Calculated properties

## bare Cu(111) versus hydroxylated monoclinic ZrO2(-111), with 4.5 bridging OH per nm², initial uptake of bis(cyclopentadienyl)dimethylhafnium with no inhibitor, precursor at 10 Pa
transition-state theory on optB88-vdW//r2SCAN+rVV10 (no better than guessing on published processes) results
remark: r2SCAN+rVV10 missed its lab check on sticking probabilities; first steps on ideal surfaces, not a film's selectivity; the limits are for a further step that takes 1 s or no time; this approach missed its lab check on selectivity; uptake on Cu(111) may be too high
lower bound on log10 of the ratio of uptake rates, Cu(111) to ZrO2, at 150 °C: -9.4
lower bound on log10 of the ratio of uptake rates, Cu(111) to ZrO2, at 250 °C: -8.3
lower bound on log10 of the ratio of uptake rates, Cu(111) to ZrO2, at 350 °C: -7.0
maximum log10 ratio of uptake rates, Cu(111) over ZrO2, at 150 °C (upper bound): -5.5
maximum log10 ratio of uptake rates, Cu(111) over ZrO2, at 250 °C (upper bound): -5.4